Calculated properties

Q: What does GGA-PBEsol give for Ti_Si at the Σ11 (113)[1-10] symmetric tilt grain boundary in CaF2-type CoSi2 (one segregated atom for every 0.94 nm² of boundary) (remark: not checked against measurements)?
A: The lowest segregation energy, referenced to a substitutional site in bulk CoSi2 (negative values favour segregation) is -0.52 eV.